First-principles data

According to r2SCAN+U, SrBiO3 (R-3) has a formation energy of -2.06 eV per atom.
According to HSE06, MnO (P6̄m2) has a mean altermagnetic splitting in HSE06 of 0.000 eV.
According to r²SCAN, InY₂As (Cmcm) has a density of 5.75 g/cm³, an energy above competing phases of 38 meV/atom, a cohesive energy of 4.56 eV/atom and a states at Fermi level of 0.52 per eV per atom.
According to r²SCAN, TiFe₃Ba₄O₁₂ (Cm) has a formation energy of -2.54 eV per atom.
At the PBE level, Sc₃KO₅ (R32) shows a density of 3.44 g/cm³, an energy above competing phases of 43 meV/atom and a cohesive energy of 6.35 eV/atom.
According to r2SCAN+rVV10, Ag2BiF7 (C2/c) has a formation energy of -1.77 eV per atom.
At the a learned potential, which relaxed it where DFT didn't level, GeReTe (R3̄m) shows a volume, as a learned potential alone relaxes it of 20.85 Å³ per atom, a formation energy, as a learned potential alone relaxes it of 0.166 eV per atom and an energy above rivals, as a learned potential alone relaxes it of 241 meV per atom.
At the PBE level, NbON (Pmmn) shows a density of 4.83 g/cm³, an energy above competing phases of 95 meV/atom and a cohesive energy of 6.77 eV/atom.
According to r2SCAN+rVV10, ordered Ba₂Hg₀.₅Cd₀.₅P₂ (Cm) has a calculated least direct gap of 0.73 eV.
At the r²SCAN level, YMn3B2 (P6/mmm) shows a states at Fermi level of 0.58 per eV per atom.
At the r2SCAN+rVV10 level, Cd₂Sr₃As₄ (C2/m) shows a mass that the first step takes up as O2 of 1.0 %.
According to DD-r2SCANH with spin-orbit coupling, AlBaBO₄ (R3c) has an excess of the least direct gap over the band gap by DD-r2SCANH of 0.00 eV.
According to r2SCAN+U, Ni7O8 (C2/m) has a calculated band gap of 0.00 eV.
According to r2SCAN+U+rVV10, Mn₅Cl₈ (P3̄m1) (remark: the magnetic order is undecided) has a largest atomic moment of 4.49 μB, a magnetisation of 0.20 T and a lead of parallel spins over the best other order of -126 meV per magnetic atom.
According to r²SCAN, MgBiF₇ (C2/c) has a formation energy of -2.56 eV per atom.
At the HSEsol level, SnInCl₅ (P2₁) shows a calculated band gap of 3.29 eV.